Simulation summary

* orthorhombic divanadium pentoxide (Pmmn, No. 59): r2SCAN+U, of the electrons alone, at long wavelengths optical anisotropy Δn 0.507, RI 2.220 [experimental value: refractive index 2.42]
* orthorhombic distrontium silicide (Pnma, No. 62): HSEsol, of the electrons alone, at long wavelengths optical anisotropy Δn 0.113, RI 3.507